Calculated properties

* Cu6ZnAl5 [Immm]: r2SCAN interband ε2 (3 eV) 14, interband ε2 (5 eV) 5.4
* CsAg2AlF6 [R-3]: r2SCAN field gradient Vzz (Cs) 5.81 ×10²¹ V/m², field gradient's asymmetry (Cs) 0.00, quadrupole coupling size (Cs) 0.482 MHz, highest NQR line (Cs) 0.103 MHz, field gradient Vzz (Ag) 4.30 ×10²¹ V/m², field gradient's asymmetry (Ag) 0.00
* Ca3Ga2P4 [Pnnm]: r²SCAN shifted to the HSE06 gap calculated onset above band gap 0.23 eV, onset of direct absorption at 10 per μm 2.87 eV, direct absorption at 589 nm 2.3 per μm, efficiency of an ideal solar cell 0.5 μm thick by direct absorption 23.6 %
* CoFeRh4S8 [F-43m]: r2SCAN site moments (Co) -2.14 μB, site moments (Fe) 3.08 μB